Simulation summary

With PBEsol + defect scattering theory, we obtain for $\mathrm{Cu_{Ta}}$ in tantalum disilicide (space group P6$_{2}$22) (remark: not checked against measurements) an average residual resistivity per at.% over crystal directions, dilute limit of 71.1 μΩ cm per at.%.
With DFT (r2SCAN), we obtain for an In atom (bonded to 5 O; to 6 O without the defect; 2.35 Å from the defect) at an O vacancy (charge +2; the missing O was bonded to 3 In and 1 Zn; nearest metals In at 2.4 Å, In at 2.4 Å, In at 2.4 Å, Zn at 2.9 Å and In at 3.2 Å) in In-Ga-Zn oxide (amorphous, 3:1:2 metal atomic ratio) (remark: such values missed their lab check, which had only other elements; a learned potential made the glass) a quadrupole coupling constant C_Q of ¹¹⁵In of -251 MHz and an EFG asymmetry parameter η of 0.80.
Calculations on an In atom (with a share of the trapped electrons; neighbours O at 2.10, 2.16, 2.28 and 2.45 Å; nearest metal Ga at 2.55 Å; 4.36 Å from the defect) at an O vacancy holding one H (charge -1; as H on metal; the missing O was bonded to 1 In, 1 Ga and 1 Zn; nearest metals In at 2.0 Å, Zn at 2.1 Å, Ga at 2.6 Å, Ga at 3.2 Å and Zn at 3.5 Å) in amorphous In-Ga-Zn oxide (In:Ga:Zn = 1:2:1) with r2SCAN ΔSCF (remark: not checked against measurements; a learned potential made the glass; metals trap two of the electrons, and in HSE06 such forms are almost never as stable as charge +1; includes a lasting rearrangement of the glass; without the cell's charged background, about 0.2 eV higher per unit of positive charge) yield a ΔBE(In 3d) relative to the In mean in the defect-free film of -0.38 eV.
Calculations on an O atom (bonded to 1 In and 2 Ga; 3.91 Å from the defect) at interstitial H (charge -1; as H on metal; nearest metals Ga at 1.7 Å, In at 2.0 Å, In at 2.7 Å, Ga at 3.1 Å and Ga at 3.1 Å) in a-InGaZnO$_{4}$ (cooling rate 270 K/ps) with DFT (r2SCAN) (remark: such values missed their lab check; a learned potential made the glass; usually not the lowest form at this charge) yield a ¹⁷O NMR quadrupolar coupling parameter C_Q of 5.74 MHz and an EFG asymmetry parameter η of 0.22.